Calculations on InGeSb (P63mc, No. 186) with TM yield a formation energy of 0.07 eV/atom.